Q: What does vdW-DF-cx give for Li at the Cu position (Li_Cu) in chalcopyrite GaCuTe₂ (1 in 8) (remark: doubtful: it includes the strain energy of another functional's geometry)?
A: The substitution energy E_sub is -1.67 eV.

Q: What does PBEsol+D3(BJ) give for In substituting for Hg (site 5 of 5) in Hg5Zn2Se2Te5 (space group Cm) (1 in 15) (remark: doubtful: it includes the strain energy of another functional's geometry)?
A: The substitution energy E_sub is 0.11 eV.

Task: estimate the DFT-r2SCAN result for Se substituting for Cl in KClF6 (space group R-3) (1 in 4).
Answer: substitution energy E_sub -6.44 eV

Q: What does DFT-r2SCAN give for Ni at the Au position (Ni_Au) in cubic CuAu₃ (space group Pm3̄m) (1 in 24)?
A: The substitution energy E_sub is 0.26 eV.

Task: estimate the DFT-PBEsol result for Li at the W position (Li_W) in tetragonal WO₃ (space group P4/nmm) (1 in 8) (remark: doubtful: the cell isn't fully relaxed).
Answer: substitution energy E_sub 12.18 eV

Q: What does DFT-r2SCAN give for Mn substituting for Pt in A15 Cr3Pt (space group Pm-3n) (1 in 8)?
A: The substitution energy E_sub is 0.40 eV.

Task: estimate the r2SCAN+SOC result for Cd at the Ga position (Cd_Ga) in tetragonal GaZnAu₂Sr (space group I4̄m2) (1 in 5).
Answer: substitution energy E_sub 0.34 eV

Q: What does MS1 give for Bi at the Ti position (Bi_Ti) in ilmenite-type TiNiO₃ (1 in 8) (remark: not the ground state; doubtful: it includes the strain energy of another functional's geometry)?
A: The substitution energy E_sub is 8.01 eV.